(2×1) Si(001) with H termination everywhere else, band of the twist of GeH2 bonded to Ge and Si (mixed with the wag of GeH2 bonded to Ge and Si; one mode per cell) at the reacting site after the step Ge2H6(g) → Ge2H5* + H* (at the two atoms of one dimer (bare Si and bare Si)), supercell cross-section 2.4 nm² by r²SCAN+rVV10 (remark: the product may have lower forms) => wave number (harmonic) 652 cm-1, harmonic wavenumber after deuteration (H → D) 468 cm-1
fluorinated w-ZnO(10-10) (11.9 F/nm²), ligand transfer F* + B(OCH3)3 → OCH3* + BF(OCH3)2, which hands OCH3 to a top Zn atom (originally bonded to 4 F and 1 O), 1.34 nm^2 surface supercell by ωB97M-V//r²SCAN+rVV10 (remark: not checked against measurements; the surface is metastable, as it has a lower form) => energy of adsorption before the reaction step (negative if bound) -1.48 eV, energy of the separated products relative to the separated reactants -0.22 eV, energy of the adsorbed products relative to the separated reactants, before desorption -0.63 eV, desorption energy of the gaseous reaction product 0.41 eV